Computed values

r2SCAN meta-GGA predicts that orthorhombic Ag4Si2TeSSe4 [Pmc21] (superlattice with a 2 + 2 repeat) has a formation enthalpy of -0.28 eV atom⁻¹.
r2SCAN meta-GGA gives orthorhombic TiAg3 [Pmmn] a DOS near EF (about ±0.4 eV) of 0.707 states/eV per atom.
PBEsol+DMFT gives monoclinic MgCoPtSi2 [C2/m] (superlattice with a 1 + 1 repeat) a maximum PM-phase persistent d-shell moment of 0.185 μB, a largest instantaneous d-shell magnetic moment of 1.326 μB and a quasiparticle mass renormalisation of 1.260.
DFT-LDA predicts that CaIrO3-type MgSiO3 has a calculated E_gap of 5.03 eV. Experiment gives MgSiO3 (enstatite, Pbca) a band gap of 8.8 eV (300 K, normal-incidence specular reflectance).
DFT-LDA predicts that monoclinic Sn2CdGeSeSTe2 [Pm] (superlattice with a 1 + 1 repeat) has a DOS near EF (about ±0.4 eV) of 0.189 states/eV per atom.
HSE06 hybrid DFT predicts that ZnSiSbAs [I212121] (1 + 1 superlattice) has a formation enthalpy of -0.13 eV atom⁻¹.
DFT (PBEsol) predicts that SrCoPdGa [P21/m] (2 + 2 superlattice) has a V/N of 20.3 A^3/atom.
r²SCAN+D3(BJ) gives a sheet of SiP (two layers, parallel, P over Si) an ionization energy of 5.65 eV.
HSE06 hybrid DFT predicts that orthorhombic RbKAuP [Ama2] has a calculated E_gap of 1.54 eV.
HSE06+D3(BJ) gives a 2D sheet of InGaSe2 (bilayer, one layer rotated by 180°, Se directly above Se) (remark: doubtful) an electron affinity of 3.90 eV.
r²SCAN+SOC predicts that TiNbIr2SiGe [P3m1] (1 + 1 superlattice) (remark: doubtful: the cells may differ in a second way, such as a distortion that only some of them made, so their differences needn't come from the stated change) has a formation enthalpy of -0.76 eV atom⁻¹.
WC predicts that tetragonal Co4CuAg [P4/mmm] (superlattice with a 1 + 1 repeat) has a magnetization M of 1.04 μ_B/atom.
PET-OMat-S (machine-learned potential) gives tetragonal CaMg2Sb2 [I4/mmm] an elastic tensor component C11 of 70.01 GPa, an elastic tensor component C12 of 14.13 GPa, an elastic tensor component C13 of 16.79 GPa, an elastic tensor component C33 of 79.90 GPa, an elastic tensor component C44 of -15.04 GPa and a frequency of the highest optical mode at Γ in the computed cell of 261.9 cm⁻¹.
r2SCAN meta-GGA predicts that hexagonal UAuSn [P63/mmc] has a magnetization M of 1.04 μ_B/atom.
TM gives monoclinic CsRbH2Te2 [P21/m] (superlattice with a 2 + 2 repeat) an electron effective mass of 0.67 m0.
PBEsol+DMFT gives monoclinic HfTiWAl2Ga [Cm] (superlattice with a 1 + 1 repeat) a maximum PM-phase persistent d-shell moment of 0.228 μB, a largest instantaneous d-shell magnetic moment of 1.600 μB and a quasiparticle mass renormalisation of 1.106.